First-principles data

With PBEsol on HSE06 geometries, we obtain for substitutional Zn paired with an O interstitial defect (Zn_Si–O_i) in diamond cubic Si (charge -1, spin 1/2, about Cs symmetry, nucleus: Si with 3 Si at 2.33 to 2.36 Å and 1 Zn at 2.36 Å, 3.46 Å from the atom with the most spin) (remark: the isotropic part lacks core polarization) an isotropic ²⁹Si hyperfine parameter A_iso of -90.9 MHz and a b(²⁹Si) (A∥ = a + 2b) of -12.6 MHz.